{"formula": "glassy Si–Y–B–O–N (30.2 at.% Si, 7.1 at.% Y, 2 at.% B, 34.7 at.% O and 26.1 at.% N)", "xc": "r2SCAN+rVV10", "remark": "a learned potential made the glass", "c_v (harmonic, 500 K) [J/g·K]": 0.818, "c_v (harmonic, 600 K) [J/g·K]": 0.871}
{"formula": "glassy La–Al–O–N (27.6 at.% La, 14.2 at.% Al, 48.8 at.% O and 9.3 at.% N)", "xc": "r2SCAN+rVV10", "remark": "a learned potential made the glass", "c_v (harmonic, 500 K) [J/g·K]": 0.440, "c_v (harmonic, 600 K) [J/g·K]": 0.453}
{"formula": "glassy Sn–Al–O (27.6 at.% Sn, 6.9 at.% Al and 65.5 at.% O)", "xc": "r2SCAN+rVV10", "remark": "a learned potential made the glass", "c_v (harmonic, 100 K) [J/g·K]": 0.157, "c_v (harmonic, 150 K) [J/g·K]": 0.242, "c_v (harmonic, 200 K) [J/g·K]": 0.312, "c_v (harmonic, 250 K) [J/g·K]": 0.365, "c_v (harmonic, 300 K) [J/g·K]": 0.405, "c_v (harmonic, 400 K) [J/g·K]": 0.457}
{"formula": "amorphous Ge32As29Se39", "xc": "r2SCAN+rVV10", "remark": "a learned potential made the glass", "c_v (harmonic, 100 K) [J/g·K]": 0.220, "c_v (harmonic, 150 K) [J/g·K]": 0.268, "c_v (harmonic, 200 K) [J/g·K]": 0.291, "c_v (harmonic, 250 K) [J/g·K]": 0.304, "c_v (harmonic, 300 K) [J/g·K]": 0.311, "c_v (harmonic, 400 K) [J/g·K]": 0.319}
{"formula": "melt-quenched amorphous NiWTaB (atomic ratio Ni:W:Ta:B = 50:17:8:25)", "xc": "r2SCAN", "remark": "a learned potential made the glass", "c_v (harmonic, 100 K) [J/g·K]": 0.150, "c_v (harmonic, 150 K) [J/g·K]": 0.203, "c_v (harmonic, 200 K) [J/g·K]": 0.237, "c_v (harmonic, 250 K) [J/g·K]": 0.258, "c_v (harmonic, 300 K) [J/g·K]": 0.273, "c_v (harmonic, 400 K) [J/g·K]": 0.291}
{"formula": "amorphous Si71Al29 oxide", "xc": "r2SCAN+rVV10", "remark": "a learned potential made the glass", "c_v (harmonic, 500 K) [J/g·K]": 0.981, "c_v (harmonic, 600 K) [J/g·K]": 1.04}
{"formula": "melt-quenched amorphous WSi (atomic ratio W:Si = 64:36)", "xc": "r2SCAN", "remark": "a learned potential made the glass", "c_v (harmonic, 100 K) [J/g·K]": 0.109, "c_v (harmonic, 150 K) [J/g·K]": 0.140, "c_v (harmonic, 200 K) [J/g·K]": 0.158, "c_v (harmonic, 250 K) [J/g·K]": 0.169, "c_v (harmonic, 300 K) [J/g·K]": 0.176, "c_v (harmonic, 400 K) [J/g·K]": 0.184}
{"formula": "glassy Si–Al–P–O (27.4 at.% Si, 3.3 at.% Al, 2.7 at.% P and 66.6 at.% O)", "xc": "r2SCAN+rVV10", "remark": "a learned potential made the glass", "c_v (harmonic, 100 K) [J/g·K]": 0.259, "c_v (harmonic, 150 K) [J/g·K]": 0.410, "c_v (harmonic, 200 K) [J/g·K]": 0.538, "c_v (harmonic, 250 K) [J/g·K]": 0.645, "c_v (harmonic, 300 K) [J/g·K]": 0.736, "c_v (harmonic, 400 K) [J/g·K]": 0.875}
{"formula": "amorphous Hf87Ta13 oxide", "xc": "r2SCAN+rVV10", "remark": "a learned potential made the glass", "c_v (harmonic, 500 K) [J/g·K]": 0.321, "c_v (harmonic, 600 K) [J/g·K]": 0.332}
{"formula": "glassy In–Hf–Sn–O (23 at.% In, 11.2 at.% Hf, 3 at.% Sn and 62.8 at.% O)", "xc": "r2SCAN+rVV10", "remark": "a learned potential made the glass", "c_v (harmonic, 100 K) [J/g·K]": 0.146, "c_v (harmonic, 150 K) [J/g·K]": 0.212, "c_v (harmonic, 200 K) [J/g·K]": 0.263, "c_v (harmonic, 250 K) [J/g·K]": 0.300, "c_v (harmonic, 300 K) [J/g·K]": 0.326, "c_v (harmonic, 400 K) [J/g·K]": 0.359}
{"formula": "glassy B2O3", "xc": "r2SCAN+rVV10", "remark": "a learned potential made the glass", "c_v (harmonic, 100 K) [J/g·K]": 0.360, "c_v (harmonic, 150 K) [J/g·K]": 0.507, "c_v (harmonic, 200 K) [J/g·K]": 0.647, "c_v (harmonic, 250 K) [J/g·K]": 0.776, "c_v (harmonic, 300 K) [J/g·K]": 0.892, "c_v (harmonic, 400 K) [J/g·K]": 1.09}
{"formula": "glassy SiS", "xc": "r2SCAN+rVV10", "remark": "a learned potential made the glass", "c_v (harmonic, 500 K) [J/g·K]": 0.767, "c_v (harmonic, 600 K) [J/g·K]": 0.785}
{"formula": "melt-quenched amorphous FeSn", "xc": "r2SCAN", "remark": "a learned potential made the glass; the alloy has partly unmixed", "c_v (harmonic, 500 K) [J/g·K]": 0.281, "c_v (harmonic, 600 K) [J/g·K]": 0.282}
{"formula": "amorphous Hf50Lu50 oxide", "xc": "r2SCAN+rVV10", "remark": "a learned potential made the glass", "c_v (harmonic, 100 K) [J/g·K]": 0.119, "c_v (harmonic, 150 K) [J/g·K]": 0.171, "c_v (harmonic, 200 K) [J/g·K]": 0.211, "c_v (harmonic, 250 K) [J/g·K]": 0.241, "c_v (harmonic, 300 K) [J/g·K]": 0.262, "c_v (harmonic, 400 K) [J/g·K]": 0.289}
{"formula": "amorphous Si56N44 at 2.608 g/cm³", "xc": "r2SCAN+rVV10", "remark": "a learned potential made the glass", "c_v (harmonic, 500 K) [J/g·K]": 0.929, "c_v (harmonic, 600 K) [J/g·K]": 0.984}
{"formula": "glassy Si–Y–O–N (36.2 at.% Si, 4 at.% Y, 22.1 at.% O and 37.6 at.% N)", "xc": "r2SCAN+rVV10", "remark": "a learned potential made the glass", "c_v (harmonic, 500 K) [J/g·K]": 0.867, "c_v (harmonic, 600 K) [J/g·K]": 0.927}
{"formula": "amorphous In57Ga24Sn19 oxide", "xc": "r2SCAN+rVV10", "remark": "a learned potential made the glass", "c_v (harmonic, 500 K) [J/g·K]": 0.448, "c_v (harmonic, 600 K) [J/g·K]": 0.462}
{"formula": "amorphous B51N35C14 at 2.341 g/cm³", "xc": "r2SCAN+rVV10", "remark": "a learned potential made the glass", "c_v (harmonic, 500 K) [J/g·K]": 1.38, "c_v (harmonic, 600 K) [J/g·K]": 1.53}
{"formula": "melt-quenched amorphous FeCoB (atomic ratio Fe:Co:B = 49:27:24)", "xc": "r2SCAN", "remark": "a learned potential made the glass", "c_v (harmonic, 100 K) [J/g·K]": 0.227, "c_v (harmonic, 150 K) [J/g·K]": 0.331, "c_v (harmonic, 200 K) [J/g·K]": 0.395, "c_v (harmonic, 250 K) [J/g·K]": 0.437, "c_v (harmonic, 300 K) [J/g·K]": 0.464, "c_v (harmonic, 400 K) [J/g·K]": 0.496}
{"formula": "amorphous Hf63Ta19Y12Si6 oxide", "xc": "r2SCAN+rVV10", "remark": "a learned potential made the glass", "c_v (harmonic, 500 K) [J/g·K]": 0.350, "c_v (harmonic, 600 K) [J/g·K]": 0.362}
{"formula": "glassy Ta–Ti–O (22.2 at.% Ta, 7.4 at.% Ti and 70.4 at.% O)", "xc": "r2SCAN+rVV10", "remark": "a learned potential made the glass", "c_v (harmonic, 500 K) [J/g·K]": 0.398, "c_v (harmonic, 600 K) [J/g·K]": 0.413}
{"formula": "glassy Hf–Ta–Zr–O (17.9 at.% Hf, 11.6 at.% Ta, 1.9 at.% Zr and 68.6 at.% O)", "xc": "r2SCAN+rVV10", "remark": "a learned potential made the glass", "c_v (harmonic, 100 K) [J/g·K]": 0.122, "c_v (harmonic, 150 K) [J/g·K]": 0.179, "c_v (harmonic, 200 K) [J/g·K]": 0.224, "c_v (harmonic, 250 K) [J/g·K]": 0.258, "c_v (harmonic, 300 K) [J/g·K]": 0.284, "c_v (harmonic, 400 K) [J/g·K]": 0.317}
{"formula": "glassy ZrTaSiN (atomic ratio Zr:Ta:Si:N = 50:10:5:35)", "xc": "r2SCAN", "remark": "a learned potential made the glass", "c_v (harmonic, 500 K) [J/g·K]": 0.333, "c_v (harmonic, 600 K) [J/g·K]": 0.340}
{"formula": "glassy Pb–Ba–Bi–O (24.4 at.% Pb, 19.5 at.% Ba, 4.9 at.% Bi and 51.2 at.% O)", "xc": "r2SCAN+rVV10", "remark": "a learned potential made the glass", "c_v (harmonic, 100 K) [J/g·K]": 0.147, "c_v (harmonic, 150 K) [J/g·K]": 0.184, "c_v (harmonic, 200 K) [J/g·K]": 0.207, "c_v (harmonic, 250 K) [J/g·K]": 0.222, "c_v (harmonic, 300 K) [J/g·K]": 0.232, "c_v (harmonic, 400 K) [J/g·K]": 0.243}